DFT results

compound, symmetry, case, theory, remark, result
3C-SiC, F-43m, "Nb substituting for Si, 1 in 27", DD-PBE0, doubtful, M_tot per cell 0.250 μ_B; maximum local spin moment 0.163 μ_B
Cu2ZnSiSTe3, Cm, "Sb substituting for Te (site 1 of 2), 1 in 12", DFT (LDA), doubtful: it includes the strain energy of another functional's geometry, energy of substitution 0.79 eV
Hf2Nb3C5, "C2/m, monoclinic", -, DFT-r2SCAN, -, unit cell dimension a 5.559 Å; cell parameter along the b axis 3.210 Å; c-axis lattice parameter 13.25 Å
Ta3Pd, "Pm-3n, cubic", "neutral Pd-on-Ta antisite (PdTa), supercell of 32 atoms, under palladium-rich conditions", optB88-vdW, doubtful: it includes the strain energy of another functional's geometry, formation energy -0.38 eV
TbTlSe2, "R-3m, rhombohedral", -, DFT-PBEsol, -, atomic volume 28.0 A^3/atom
InGaAl3P5, P1, -, HISS, -, computed max. energy gap near EF 2.349 eV; computed E_LUMO − E_HOMO 2.349 eV
CuSiO3 (copper(II) metasilicate), "Pmma, orthorhombic", "Ag-on-Cu substitution (AgCu), 1 out of 8", r2SCAN+rVV10, not the ground state, energy of substitution 1.97 eV
fluorite-type PtSn2, -, "Ta-on-Pt substitution (TaPt), 1 out of 8", revTPSS, -, mean density of states in a window of roughly ±0.4 eV centred on EF 0.443 states/eV per atom
Mg6MnGa2, "P-62m, hexagonal", "(10-10) facet, t_film = 20.8 Å", DFT-HSE06, not the ground state, magnetic moment per atom 0.47 μB/atom
InGaB4As6, Cm, -, DFT-r2SCAN, -, compression modulus 105 GPa
Sr3Pd4Sb4, "Immm, orthorhombic", "neutral Pd vacancy (VPd) (3-fold site), relative to the pure elements, supercell of 33 atoms", DFT-PBEsol, -, formation energy 1.02 eV
In5AlP4Sb2, "Pmm2, orthorhombic", "neutral P vacancy (VP) (site 1 of 3), 24 atoms/cell", DFT-PBEsol, -, computed E_LUMO − E_HOMO 0.000 eV